Calculated properties

When FeSi2 [Cmce] (temperature: 600, doping: 19) is calculated with r²SCAN, the Nv*K* (n-type, 10¹⁹ cm⁻³, 600 K) is 1.6, the ratio of the maximum n-type power factor along the best axis to the worst-axis power factor at the same carrier concentration and 600 K is 2.6, the hole Fermi-surface complexity factor (carrier density 10¹⁹ cm⁻³, T = 600 K) is 1.6 and the p-type power factor anisotropy at 600 K (best-axis peak over worst-axis value at the same doping) is 1.8.
We ran r²SCAN on spinel In2MgS4 (temperature: 600, doping: 19) and found that its Nv*K* (n-type, 10¹⁹ cm⁻³, 600 K) is 2.9, its ratio of the maximum n-type power factor along the best axis to the worst-axis power factor at the same carrier concentration and 600 K is 1.0, its hole Fermi-surface complexity factor (carrier density 10¹⁹ cm⁻³, T = 600 K) is 4.4 and its p-type power factor anisotropy at 600 K (best-axis peak over worst-axis value at the same doping) is 1.0.